* clean Ni(111), ordered monolayer of the phosphonic acid C10H6F17O3P (R-PO(OH)2 → RPO3H* + ½ H2, R = 1H,1H,2H,2H-perfluorodecyl), surface density 2.4 molecules per nm², 1 in each cell: rev-vdW-DF2 (remark: this kind of calculation missed its lab check) SAM thickness (uncoated surface's top atom to molecules' top atom, H atoms excluded) 11.6 Å
* uncovered (110) surface of GeO2 with the rutile structure, ordered monolayer of the phosphonic acid C18H39O3P (R-PO(OH)2 → RPO3H* + H*, R = octadecyl, H* on a surface anion), surface density 3.74 molecules per nm², 2 in each cell: rev-vdW-DF2 (remark: this kind of calculation missed its lab check; sensitive to the slab's thickness; protons moved, so the layer isn't quite the equation's product) SAM thickness (uncoated surface's top atom to molecules' top atom, H atoms excluded) 16.8 Å
* uncovered (110) surface of SnO2 with the rutile structure, ordered monolayer of the carboxylic acid C7H5F9O2 (R-COOH → RCOO* + H*, R = 1H,1H,2H,2H-perfluorohexyl, H* on a surface anion), surface density 2.33 molecules per nm², 1 in each cell: rev-vdW-DF2 (remark: this kind of calculation missed its lab check; sensitive to the slab's thickness) SAM thickness (uncoated surface's top atom to molecules' top atom, H atoms excluded) 6.3 Å
* bare wurtzite ZnO(10-10), ordered monolayer of the carboxylic acid C7H6O2 (R-COOH → RCOO* + H*, R = phenyl, H* on a surface anion), surface density 3.98 molecules per nm², 2 in each cell: rev-vdW-DF2 (remark: this kind of calculation missed its lab check) SAM thickness (uncoated surface's top atom to molecules' top atom, H atoms excluded) 6.0 Å
* clean Ta(110), ordered monolayer of the amine C8H19N (R-NH2 → RNH2*, R = octyl), surface density 4.35 molecules per nm², 1 in each cell: rev-vdW-DF2 (remark: this kind of calculation missed its lab check) SAM thickness (uncoated surface's top atom to molecules' top atom, H atoms excluded) 11.2 Å
* clean Al(111), ordered monolayer of the carboxylic acid C12H24O2 (R-COOH → RCOO* + ½ H2, R = undecyl), surface density 4.84 molecules per nm², 1 in each cell: rev-vdW-DF2 (remark: this kind of calculation missed its lab check) SAM thickness (uncoated surface's top atom to molecules' top atom, H atoms excluded) 14.6 Å
* clean TiN(100) surface, ordered monolayer of the sulfonic acid C10H5F17O3S (R-SO3H → RSO3* + ½ H2, R = 1H,1H,2H,2H-perfluorodecyl), surface density 3.74 molecules per nm², 2 in each cell: rev-vdW-DF2 (remark: this kind of calculation missed its lab check) SAM thickness (uncoated surface's top atom to molecules' top atom, H atoms excluded) 15.9 Å
* bare hexagonal La2O3(0001), ordered monolayer of the carboxylic acid C7H6O2 (R-COOH → RCOO* + H*, R = phenyl, H* on a surface anion), 2.99 molecules per nm², 2 per cell: rev-vdW-DF2 (remark: this kind of calculation missed its lab check; includes a rearrangement of the surface) SAM thickness (uncoated surface's top atom to molecules' top atom, H atoms excluded) 5.0 Å
* clean RuAl(110) surface, ordered monolayer of the phosphonic acid C11H23O3P (R-PO(OH)2 → RPO3H* + ½ H2, R = undec-10-enyl), surface density 3.99 molecules per nm², 1 in each cell: rev-vdW-DF2 (remark: this kind of calculation missed its lab check; r2SCAN+rVV10's magnetism here may be an artefact) SAM thickness (uncoated surface's top atom to molecules' top atom, H atoms excluded) 12.3 Å
* hydroxylated monoclinic ZrO2(-111), with 4.5 bridging OH per nm², ordered monolayer of the aminosilane C22H49NSi (O-H* + R-SiMe2(NMe2) → O-SiMe2R* + HNMe2, R = octadecyl), 2.25 molecules per nm², 1 per cell: rev-vdW-DF2 (remark: this kind of calculation missed its lab check; includes a rearrangement of the surface) SAM thickness (uncoated surface's top atom to molecules' top atom, H atoms excluded) 11.5 Å
* theta-TaN(0001) terminated by Ta, ordered monolayer of the carboxylic acid C5H10O2 (R-COOH → RCOO* + ½ H2, R = butyl), surface density 3.84 molecules per nm², 2 in each cell: rev-vdW-DF2 (remark: this kind of calculation missed its lab check; a carboxylate has bent over, and binds through its carbon too) SAM thickness (uncoated surface's top atom to molecules' top atom, H atoms excluded) 5.7 Å
* clean Pt(111), ordered monolayer of the carboxylic acid C7H5F9O2 (R-COOH → RCOO* + ½ H2, R = 1H,1H,2H,2H-perfluorohexyl), surface density 3.75 molecules per nm², 1 in each cell: rev-vdW-DF2 (remark: this kind of calculation missed its lab check) SAM thickness (uncoated surface's top atom to molecules' top atom, H atoms excluded) 10.3 Å
* clean Ag(111), ordered monolayer of the thiol C7H8S (R-SH → RS* + ½ H2, R = benzyl), surface density 4.63 molecules per nm², 2 in each cell: rev-vdW-DF2 (remark: this kind of calculation missed its lab check; without the metal adatoms that real thiolates bind) SAM thickness (uncoated surface's top atom to molecules' top atom, H atoms excluded) 7.2 Å
* bare W(110), ordered monolayer of the carboxylic acid C12H22O2 (R-COOH → RCOO* + ½ H2, R = undec-10-enyl), 4.04 molecules per nm², 2 per cell: rev-vdW-DF2 (remark: this kind of calculation missed its lab check; a carboxylate has bent over, and binds through its carbon too) SAM thickness (uncoated surface's top atom to molecules' top atom, H atoms excluded) 12.5 Å
* clean Ir(111), ordered monolayer of the carboxylic acid C5H10O2 (R-COOH → RCOO* + ½ H2, R = butyl), surface density 3.93 molecules per nm², 1 in each cell: rev-vdW-DF2 (remark: this kind of calculation missed its lab check) SAM thickness (uncoated surface's top atom to molecules' top atom, H atoms excluded) 6.3 Å
* bare CoSi2(111), ending in a Si-Co-Si trilayer, ordered monolayer of the thiol C8H18S (R-SH → RS* + ½ H2, R = octyl), 4.1 molecules per nm², 2 per cell: rev-vdW-DF2 (remark: this kind of calculation missed its lab check) SAM thickness (uncoated surface's top atom to molecules' top atom, H atoms excluded) 9.4 Å
* clean Co(0001), ordered monolayer of the thiol C18H38S (R-SH → RS* + ½ H2, R = octadecyl), surface density 3.81 molecules per nm², 1 in each cell: rev-vdW-DF2 (remark: this kind of calculation missed its lab check) SAM thickness (uncoated surface's top atom to molecules' top atom, H atoms excluded) 16.8 Å
* clean Rh(111), ordered monolayer of the alkyne C8H6 (R-C≡CH → RCC* + ½ H2, R = phenyl), surface density 3.22 molecules per nm², 1 in each cell: rev-vdW-DF2 (remark: this kind of calculation missed its lab check) SAM thickness (uncoated surface's top atom to molecules' top atom, H atoms excluded) 5.7 Å